Calculated properties

r²SCAN gives Ti3Mo3B4(111) (space group Amm2) a surface energy of 3.4 J m-2.
r²SCAN gives CsMo3Se3 (space group P6_3/m) a heat of formation of -0.9 eV per atom.